Formula & Symmetry & Method & Atomic volume [Å^3/atom] \\
\hline
LaSc15In16O48 & R3 & r2SCANh & 12.3 \\